First-principles data

Within LDA, PbGe3C2 in P3m1 (-2.25% biaxial strain in the (11-20) plane, other dimensions held) is found to have an electronic DOS in a window of about ±0.2 eV centered on the Fermi energy of 0.122 states/eV per atom.
Within LAK, the tungsten boride W2B3 in Imm2 (-0.5% biaxial strain in the (100) plane) is found to have an electronic DOS in a window of about ±0.2 eV centered on the Fermi energy of 0.243 states/eV per atom.
Within LDA, intermetallic MoNb9 in P4/mmm is found to have an electronic DOS in a window of about ±0.2 eV centered on the Fermi energy of 1.377 states/eV per atom.
Within r²SCAN, PtCo2PdNi4 in P-4m2 is found to have an electronic DOS in a window of about ±0.2 eV centered on the Fermi energy of 1.042 states/eV per atom, a degree of spin polarisation around E_F of -74.34 % and a maximum atom-resolved spin moment of 2.031 Bohr magnetons.
Nb2TaSiGe5 in C2 (+2.4% biaxial strain in the (001) plane) was studied in r²SCAN+SOC, where its electronic DOS in a window of about ±0.2 eV centered on the Fermi energy equals 0.358 states/eV per atom.
Within HSE06, intermetallic K2In in P6/mmm is found to have an electronic DOS in a window of about ±0.2 eV centered on the Fermi energy of 0.743 states/eV per atom, a mean Fermi speed of 3.598 10⁵ m/s, a Voigt–Reuss–Hill shear modulus of 3.73 GPa, a VRH Young's modulus of 9.74 GPa, an elastic tensor component C11 of 18.28 GPa and an elastic tensor component C12 of 9.41 GPa.
Within r²SCAN, ZnGa3 in P4/mmm is found to have an electronic DOS in a window of about ±0.2 eV centered on the Fermi energy of 0.370 states/eV per atom and a mean Fermi speed of 12.64 10⁵ m/s.
intermetallic Nb4Ir3Pt in P2/m was studied in r²SCAN, where its electronic DOS in a window of about ±0.2 eV centered on the Fermi energy equals 0.761 states/eV per atom.
AuCuSb in F-43m was studied in OFR2, where its electronic DOS in a window of about ±0.2 eV centered on the Fermi energy equals 0.338 states/eV per atom and its mean Fermi speed equals 9.367 10⁵ m/s.
Within PBEsol, the yttrium cobalt copper sulfide Y4CoCuS2 in Amm2 (-3% biaxial strain in the (001) plane) is found to have an electronic DOS in a window of about ±0.2 eV centered on the Fermi energy of 0.648 states/eV per atom, an elastic strain energy of 25.34 meV atom⁻¹ and a ⟨σ_∥⟩ (tension positive) of -6.825 GPa.
Within HSE06, intermetallic AgCuCoSn in Pmmm is found to have an electronic DOS in a window of about ±0.2 eV centered on the Fermi energy of 0.351 states/eV per atom and a mean Fermi speed of 6.018 10⁵ m/s.
TaTi2S2Se4 in P3m1 was studied in LDA, where its electronic DOS in a window of about ±0.2 eV centered on the Fermi energy equals 0.485 states/eV per atom.
Within r²SCAN, intermetallic RhRu7 in Fm-3m is found to have an electronic DOS in a window of about ±0.2 eV centered on the Fermi energy of 0.954 states/eV per atom.
intermetallic Mn2Fe3Pt3 in R-3m was studied in r²SCAN (remark: not the ground state), where its electronic DOS in a window of about ±0.2 eV centered on the Fermi energy equals 0.596 states/eV per atom, its degree of spin polarisation around E_F equals -46.99 % and its maximum atom-resolved spin moment equals 3.773 Bohr magnetons.
intermetallic Y2PdPb in P2_1/m was studied in PBEsol, where its electronic DOS in a window of about ±0.2 eV centered on the Fermi energy equals 0.400 states/eV per atom.
Within LAK, BaPd2AsSb in I4/mmm is found to have an electronic DOS in a window of about ±0.2 eV centered on the Fermi energy of 0.379 states/eV per atom.
Y2CoReCSi2 in Cm (on the lattice of Y2CoMnCSi2) was studied in LDA, where its electronic DOS in a window of about ±0.2 eV centered on the Fermi energy equals 0.442 states/eV per atom.
Within WC, hexagonal tungsten monocarbide is found to have an electronic DOS in a window of about ±0.2 eV centered on the Fermi energy of 0.149 states/eV per atom.
intermetallic Ni2Pt in P-3m1 (on the lattice of Ir2Pt) was studied in LDA, where its electronic DOS in a window of about ±0.2 eV centered on the Fermi energy equals 1.965 states/eV per atom, its mean Fermi speed equals 2.343 10⁵ m/s, its degree of spin polarisation around E_F equals -77.94 % and its maximum atom-resolved spin moment equals 0.805 Bohr magnetons.
Within rev-vdW-DF2, MgScAl6 in P4/mmm (+1% biaxial strain in the (001) plane, other dimensions held) is found to have an electronic DOS in a window of about ±0.2 eV centered on the Fermi energy of 0.436 states/eV per atom, an elastic strain energy of 2.001 meV atom⁻¹ and a ⟨σ_∥⟩ (tension positive) of 1.716 GPa.
Within HSE06, In2BiTe in P4/mmm is found to have an electronic DOS in a window of about ±0.2 eV centered on the Fermi energy of 0.316 states/eV per atom, a mean Fermi speed of 10.95 10⁵ m/s, a Voigt–Reuss–Hill shear modulus of 22.48 GPa, a VRH Young's modulus of 58.35 GPa, an elastic tensor component C11 of 73.80 GPa and an elastic tensor component C12 of 49.92 GPa.
the silver cerium nitride Ag2CeN2 in P-3m1 was studied in r²SCAN+D4, where its electronic DOS in a window of about ±0.2 eV centered on the Fermi energy equals 0.108 states/eV per atom.
Within LAK, intermetallic Pt2NiAl3 in P-4m2 (at 8 GPa) is found to have an electronic DOS in a window of about ±0.2 eV centered on the Fermi energy of 0.457 states/eV per atom.
YRuPO in P4/nmm (-1% biaxial strain in the (001) plane) was studied in LDA+SOC, where its electronic DOS in a window of about ±0.2 eV centered on the Fermi energy equals 0.297 states/eV per atom.
the palladium germanide Pd8Ge in I4/mmm was studied in r²SCAN, where its electronic DOS in a window of about ±0.2 eV centered on the Fermi energy equals 1.081 states/eV per atom.
intermetallic VRh in Cmmm (-3% biaxial strain in the (001) plane, other dimensions held) was studied in WC, where its electronic DOS in a window of about ±0.2 eV centered on the Fermi energy equals 0.704 states/eV per atom and its mean Fermi speed equals 2.802 10⁵ m/s.
Within BEEF-vdW, TaTiCo6 in Pmm2 (+2% biaxial strain in the (001) plane) is found to have an electronic DOS in a window of about ±0.2 eV centered on the Fermi energy of 1.167 states/eV per atom, a degree of spin polarisation around E_F of -55.18 % and a maximum atom-resolved spin moment of 0.961 Bohr magnetons.
Within PBEsol, the zirconium niobium nitride Zr4NbN5 in R-3m is found to have an electronic DOS in a window of about ±0.2 eV centered on the Fermi energy of 0.323 states/eV per atom.
Within HSE06, intermetallic WPt2Co in Cmcm (on the lattice of WRh2Co) is found to have an electronic DOS in a window of about ±0.2 eV centered on the Fermi energy of 0.450 states/eV per atom, a degree of spin polarisation around E_F of -12.48 % and a maximum atom-resolved spin moment of 2.136 Bohr magnetons.
Within r²SCAN, TaPt2S4Te2 in C2/m (+4.5% biaxial strain in the (001) plane) is found to have an electronic DOS in a window of about ±0.2 eV centered on the Fermi energy of 0.493 states/eV per atom, an elastic strain energy of 38.78 meV atom⁻¹ and a ⟨σ_∥⟩ (tension positive) of 5.760 GPa.
Within HSE06, Sc4AsSb2Bi in P2/m (at 0.5 GPa) is found to have an electronic DOS in a window of about ±0.2 eV centered on the Fermi energy of 0.102 states/eV per atom.
CrPt5 in P4/mmm (+1% biaxial strain in the (001) plane) was studied in vdW-DF2, where its electronic DOS in a window of about ±0.2 eV centered on the Fermi energy equals 1.606 states/eV per atom and its degree of spin polarisation around E_F equals 19.86 %.